DFT results

crystal & case & functional & remark & E(heaped or upright) − E(flat-lying) [eV] \\
\hline
5-atom platinum cluster on the (111) surface of rhodium & unreacted with the surface & RPBE & the same calculation in r2SCAN+rVV10 missed its lab check; a larger cell may hold a lower, longer shape & 0.75 \\